Simulation summary

Calculations on the reaction Rh(EtCp)(chd)* → Rh(chd)* + (EtCp)* on Rh(111) precovered with 1.3 (EtCp) per nm² (1.57 nm² cell, chd: 1,3-cyclohexadiene) with rev-vdW-DF2 (remark: this method missed its lab check on clean surfaces' barriers; the path may rise further; any barrier to entering the layer is left out; only an estimate, as no saddle converged) yield an apparent activation energy relative to the gas-phase reactant of -0.68 eV.
With RPBE on rescaled r²SCAN geometries, we obtain for the pair of substitutional Ga on the Si site and off-centre substitutional O on the Ni site in NiSi in Pnma, No. 62 (MnP prototype, 96-site cell, pair distance d = 2.03 Å vs 2.31 Å between their ideal sites, no host neighbors in common, O 2-fold coordinated by Si) (remark: not checked against measurements; may include binding to the vacancy beside O) an E_b (positive if bound) of 0.163 eV.
With ωB97X-D3(BJ), we obtain for the gas-phase ligand exchange PtF6 + SiH3N(CH3)2 → Pt(N(CH3)2)F5 + SiH3F (remark: spin-contaminated; a species has a lower, rearranged form) a molar reaction entropy Δ_rS at T = 298 K and p = 1 bar of -14.0 J/(mol K) and a zero-point energy correction to the reaction enthalpy of -4.4 kJ/mol.
Calculations on a Si vacancy with added H near the interface of SiO2 on 4H-SiC(11-20) (distance 2.3 Å from interface 1 into 4H-SiC) with hybrid DFT (HSE06) (remark: one site in one model; this method missed its lab check) yield a position of the -1/-2 charge transition level relative to the valence-band maximum of 4H-SiC of 2.45 eV and a position of the -2/-3 charge transition level relative to the valence-band maximum of 4H-SiC of 3.04 eV.
Calculations on BMe3 adsorbed on Si(111), with one H on each top Si atom (coverage 0.87 × 10¹⁴ cm⁻², molecular state) with r²SCAN+rVV10 yield a net charge of the adsorbed species by Bader partitioning of -0.02 e and an E_vac(after adsorption) − E_vac(before adsorption) of -0.04 eV.
With DFT (r2SCAN), we obtain for an In atom (bonded to 5 O; to 6 O without the defect; 2.50 Å from the defect) at an O vacancy (charge 0; the missing O was bonded to 2 In and 1 Ga; nearest metals Ga at 1.4 Å, In at 2.1 Å, In at 2.5 Å, Ga at 2.9 Å and Ga at 3.3 Å) in In-Ga-O in the amorphous phase (In:Ga at. ratio 1:2) (remark: such values missed their lab check, which had only other elements; a learned potential made the glass) a ¹¹⁵In quadrupolar coupling constant C_Q of 171 MHz and an EFG asymmetry parameter η of 0.55.
Calculations on Ca diffusion by exchange with a vacancy in Ti2CN in I4_1/amd, No. 141 (ordered alloy, substitutional on the Ti site, paired with a Ti vacancy) with optB86b-vdW on r²SCAN geometries (remark: the same calculation in r2SCAN missed its lab check; diffusion in real samples may be far faster) yield a Q with thermal equilibrium vacancies (relative to bulk Ti) of 10.17 eV.
With HSE06 on r²SCAN geometries, we obtain for diamond (Fd-3m) with As on 3.12% of the C sites (5.5×10²¹ cm⁻³) (periodic array of neutral dopants, at the undoped r2SCAN lattice, no spin-orbit coupling) (remark: not checked against measurements) a ratio of doped to pristine band group velocity at the Fermi level, with supercell folding corrected for of 0.97, a spectral weight retained by the unfolded band at E_F of 91 %, a proportion of the band's wavefunction weight on As sites at E = E_F of 15 % and a wavefunction weight of the undoped band on the replaced atom at k_F of 3.1 %.